DFT results

MgMoN2 [P-6m2, no. 187]; r2SCANh; computed smallest direct band-gap energy Eg,dir 1.80 eV; bandgap calculated with spin–orbit coupling (SOC) 0.79 eV; D_calc 6.38 g cm⁻³; energy relative to competing phases 42 meV per atom
Zr2Ru3OsSi2 [R3m, no. 160]; DFT-r2SCAN; volume 14.8 Å^3/atom
Pd8AuZn2 [C2/m, no. 12]; DFT-r2SCAN; D_calc 11.99 g cm⁻³; energy relative to competing phases 4 meV per atom; atomization energy per atom 3.84 eV per atom; Fermi-level density of states 0.69 per eV per atom
Mg3Cr2O9 [Cmcm]; DFT-r2SCAN (remark: with a line 90% as strong at 1022 cm⁻¹); ν of the most intense IR absorption 898 cm⁻¹
K3MoO4(OH) [Pnma]; DFT-r2SCAN; self-trapped hole (STH) binding energy 1.04 eV; hole polaron level above the VBM 2.17 eV; depth of the self-trapped hole level on O 2.17 eV
SbTe5 [P2/m, no. 10], (111) face; r2SCAN+rVV10; E_vac − EF 4.64 eV
Ca2LaMoO5N [Cmc21, no. 36]; DFT-r2SCAN; volume 15.3 Å^3/atom
CsTa2WTeSe3S2 [Cm, no. 8], (001) face; DFT-r2SCAN; Ead (intact H2, r2SCAN) -0.07 eV